Computed values

| formula | system | theory | remark | infrared intensity (per cell, field normal to the surface) [km/mol] |
|---|---|---|---|---|
| amorphous SiO2 with 4.1 OH per nm² | band of the bend of CH bonded to two C and Ru (mixed with the C-C stretch of CH bonded to two C and Ru; the highest in wavenumber of 4 such; 2 modes per cell) at the reacting site before the step O-H* + O-Ru(C5H5)* → (O)2Ru* + CpH (earlier: RuCp2 binds at O-H and loses Cp as CpH), 1.5 nm² cell | PBEsol | not checked against measurements; one small patch, and a learned potential made the glass | 1.0 |